Simulation summary

Formula; Space group; Case; Functional; Remark; Result; observed
Zr3S2Se4; No. 164; As substituting for S (As_S), 1 out of 8; DFT-r2SCAN; doubtful; "total spin magnetic moment of the cell 0.309 μ_B; largest atomic spin magnetic moment 0.059 μ_B"; -
Zr4TaC5; No. 139; (110)-oriented surface, t_film = 6.9 Å; rev-vdW-DF2; doubtful: it includes the strain energy of another functional's geometry; γ_surf 1.9 J/m^2; -
InTe; -; Sb substituting for Te in a sheet, 1 in 18; DFT-r2SCAN; -; electron affinity 5.1 eV; -
MgTiO3; No. 12; -; MACE-MPA-0 (machine-learned potential); -; "shear modulus (VRH average) 63.51 GPa; Hill-averaged Young's modulus 166.8 GPa; Γ-point frequency of the computational cell's topmost phonon branch 829.6 cm^-1"; -
LuScP2; No. 123; (110)-oriented surface, t_film = 5.4 Å; AM05; doubtful: it includes the strain energy of another functional's geometry; γ_surf 0.9 J/m^2; -
PdSe2; Pa-3; -; DFT (LDA); -; formation energy from the elements -0.3 eV/atom; -
TiSnS4; C2/m; sheet, 1 layer; DFT-PBE; -; workfunction 6.3 eV; -
ThWB4; No. 65; -; DFT-PBEsol; -; cell volume per atom 11 Å³ per atom; -
ordered MoS0.75Te1.25; No. 6; -; DFT (LDA); -; "calculated widest DOS gap near the Fermi level E_F 0.627 eV; calculated HOMO-LUMO gap 0.627 eV"; -
Cu4SiGeO8; No. 119; -; DFT-PBEsol; -; cell volume per atom 11 Å³ per atom; -
epsilon-FeSi-type NiSi; -; -; DFT (LDA); doubtful: it includes the strain energy of another functional's geometry; formation energy from the elements -0.5 eV/atom; NiSi (Pnma): formation enthalpy -20.6 kcal/mol (298 K)
Ru2PtAg; No. 156; -; MACE-MPA-0 (machine-learned potential); -; "elastic stiffness c44 46.22 GPa; polycrystalline Poisson's ratio ν (Hill average) 0.322"; -
defect chalcopyrite HgIn2Te4; -; -; DFT-PBEsol; -; "lattice parameter a 6.232 angstrom; unit-cell edge length c 12.40 angstrom"; a = 6.186, c = 12.37 Å (defect chalcopyrite, 298 K, structure assignment marked uncertain)
In2Si25C27; Imm2; middle pair; SevenNet-l3i5 (machine-learned potential); -; pair interaction energy E_int (negative values indicate attraction) -0.176 eV; -
Na3YIn2S6; No. 12; -; DFT (LDA); doubtful; electron effective mass 0.55 m_0; -
PtTe; No. 166; neutral missing Pt atom (v_Pt), 28-atom simulation cell, -1% equibiaxial strain parallel to (0001); DFT-PBE; -; density of states within about 0.4 eV of the Fermi energy 0.479 states/eV per atom; -